{"formula": "MgCdZn4O6", "sg": "P3m1", "case": "neutral Zn vacancy (site 1 of 4), 36-atom cell", "xc": "DFT-PBEsol", "remark": "doubtful: the moment doesn't fit the electron count, so bands are partly filled on this k-mesh", "net spin moment of the cell [μB]": 1.692, "largest spin moment on one atom [μB]": 0.301}
{"formula": "PtSTe", "sg": "P3m1", "case": "(11-20) facet, t_film = 3.8 Å", "xc": "DFT-PBEsol", "surface energy [J/m²]": 0.64}
{"formula": "Ga6P3Sb2As", "sg": "P1", "case": "In substituting for Ga (site 1 of 3), 1 in 18", "xc": "DFT-r2SCAN", "lattice constant a [Å]": 5.728, "lattice constant b [Å]": 7.034, "lattice constant c [Å]": 8.120, "mean distance from the doped site to its 4 nearest neighbours [Å]": 2.640, "change in volume per atom [%]": 1.260}
{"formula": "Al4MoTi", "sg": "P2/m", "case": "(100) facet, t_film = 18.3 Å", "xc": "DFT-PBE", "mean distance to the nearest neighbour [Å]": 2.669, "distance between the film's outermost nuclei [Å]": 16.58, "shortest distance between two atoms [Å]": 2.614}
{"formula": "GeSi5N8", "sg": "Pm", "xc": "DFT-HSE06", "calculated widest gap near the Fermi level [eV]": 5.659, "calculated gap between filled and empty levels [eV]": 5.659}
{"formula": "InNi2Zr2", "sg": "P4/mbm", "case": "(100) facet, t_film = 3.6 Å", "xc": "MACE-MPA-0 (machine-learned potential)", "surface energy [J/m²]": 1.74}
{"formula": "ordered Ta0.5Nb0.5WS4", "sg": "Pmm2", "case": "Bi substituting for S (Bi_S) (next to 1 Ta and 2 W), 12.5% Bi-doped", "xc": "PBE+D3(BJ)", "lattice constant a [Å]": 3.202, "lattice constant b [Å]": 12.60, "lattice constant c [Å]": 5.601, "mean distance from the doped site to its 3 nearest neighbours [Å]": 3.014, "change in volume per atom [%]": 4.244}
{"formula": "HgCd2S2Te", "sg": "P3m1", "case": "(11-20) facet, t_film = 6.4 Å", "xc": "DFT-r2SCAN", "calculated smallest direct gap [eV]": 1.684}
{"formula": "sodium bismuth fluoride (NaBiF4)", "sg": "R-3m", "case": "(11-20) facet, t_film = 8.2 Å", "xc": "PBE0@PBE", "calculated band gap [eV]": 6.58}
{"formula": "WSSe", "sg": "P-3m1", "case": "ultrathin sheet, layer count 3", "xc": "HSE06@PBE", "remark": "doubtful", "electron affinity [eV]": 4.01}
{"formula": "ZnSiCS", "sg": "R3m", "case": "(11-20) facet, t_film = 9.9 Å", "xc": "PBE+D3(BJ)", "ionization potential [eV]": 4.88}
{"formula": "SnCuO2", "sg": "I4mm", "case": "(100) facet, t_film = 5.8 Å", "xc": "DFT-PBEsol", "mean distance to the nearest neighbour [Å]": 1.981, "distance between the film's outermost nuclei [Å]": 3.975, "shortest distance between two atoms [Å]": 1.920}